[transition-state theory on rev-vdW-DF2//r2SCAN+rVV10] amorphous HfO2 with 6.7 F per nm², reaction F* + Hf(NEtMe)4 → NEtMe* + HfF(NEtMe)3 (Hf(NEtMe)4 = tetrakis(ethylmethylamido)hafnium), 1.19 nm² cell, gas at 10 Pa (remark: not checked against measurements; one patch of a glass that a learned potential made; the slab has a lower form): Arrhenius desorption energy E_des of the gaseous product, T = 250 °C = 1.46 eV, 250 °C desorption rate constant of the gaseous product, as log10(k/s⁻¹) = 8.3